HSE06@PBE gives Hf3GeO8 (Pmm2) (at 6 GPa) a calculated VBM–CBM gap of 3.77 eV.
PBE+D3(BJ) gives MoVS2Se2 (P3m1) (-3% biaxial strain in the (0001) plane) an a-axis lattice constant of 3.118 Å, a lattice parameter c of 12.30 Å, a D_calc of 5.916 g cm⁻³, an average nearest-neighbor distance of 2.395 Å, a shortest S–X distance (X in the first shell) of 2.314 Å and a maximum first-shell bond length around sulfur of 2.384 Å.
DFT (LDA) predicts that silver sulfobromide (R3) (remark: doubtful) has a directionally averaged hole effective mass (harmonic mean) of 0.960 m_0.
DFT (LDA) gives BaCaTi2O6 (Amm2) (-0.5% biaxial strain in the (001) plane) an average electron effective mass of 0.65 m_0.
LAK predicts that Ca2TiSnO6 (Fm-3m) has a formation energy per atom of -2.92 eV per atom.
rev-vdW-DF2 gives MnNiP2S6 (C2) a V/N of 19.0 Å³ per atom.
DFT (LDA) predicts that TaMnRuAl (F-43m) (-1.5% biaxial strain in the (001) plane) has a D_calc of 11.44 g cm⁻³, an average nearest-neighbor distance of 2.580 Å, a shortest Mn–X distance (X in the first shell) of 2.580 Å, a maximum first-shell bond length around manganese of 2.580 Å and a lattice strain Δd/d0 of the (001) planes of 1.485 %.
DFT-r2SCAN gives B2NP (P3m1) (remark: doubtful: it includes the strain energy of another functional's geometry) a formation energy per atom of 0.00 eV per atom.
DFT-PBE gives Ga3Al3N5As (Cm) (-2% biaxial strain in the (010) plane) a V/N of 12.5 Å³ per atom.
HSE06@PBE gives a sheet of GaS (on the lattice of GaSe) an EA of 4.48 eV.
SevenNet-0 (machine-learned potential) gives Pb2CeWS6 (P4/mmm) a V/N of 26.2 Å³ per atom.
BLYP predicts that Pd2Ni2GeSi (P-6m2) (remark: doubtful: it includes the strain energy of another functional's geometry) has a formation energy per atom of -0.03 eV per atom.
DFT-PBEsol predicts that SnSi7C8 (Cm) has a directionally averaged hole effective mass (harmonic mean) of 0.686 m_0.
GFN1-xTB (tight binding) gives CrTi2VC4 (C2/m) (+0.8% biaxial strain in the (100) plane) a strain-induced change in total energy of 2.082 meV/atom and an average in-plane stress (tensile positive) of 3.209 GPa.
PET-OMat-S (machine-learned potential) gives TaNbC2 (P4/mmm) a min. optical phonon freq. at Γ (imag. as negative) of 165.9 cm-1.
B3LYP gives Sr2TiSnO6 (P4/mmm) a calculated VBM–CBM gap of 4.78 eV.